[HSE06] PtCaSiGe2 in I4mm: DOS within ~0.2 eV of EF = 0.279 states/eV per atom
[r²SCAN] InPS3 in Immm: orientationally averaged electronic relative permittivity εr,∞ = 6.170, zero-frequency electronic refractive index (directional average) = 2.484
[LDA] Ti2Pt2GeSi in R3m: min. optical phonon freq. at Γ (imag. as negative) = 91.28 1/cm
[AM05] Ta2ZrTiN4 in Pmm2: DOS within ~0.2 eV of EF = 0.359 states/eV per atom
[HISS] Hf3TaPd2Sb6 in Fmm2: cell volume per atom = 21 Å³ per atom
[LDA] BiAlO3 in R-3 (remark: doubtful: it relaxed to a cell whose proportions differ from the given one's by over 8%): enthalpy of formation = -2.4 eV/atom
[PET-MAD-S 1.6 (machine-learned potential)] CaAu2SiS4 in Pmn21: cell volume per atom = 23 Å³ per atom
[HSE06] CaO2 in Cmcm, (001) biaxial strain, ε = +3%: a = 4.745 Å, cell parameter along the b axis = 8.375 Å, c-axis lattice parameter = 4.526 Å, density = 2.662 g/cc, mean nearest-neighbour distance = 1.790 Å, shortest Ca–neighbor distance in the first coordination shell = 2.388 Å [lab value: unstrained CaO2 (I4/mmm): density = 3.23 g/cm³]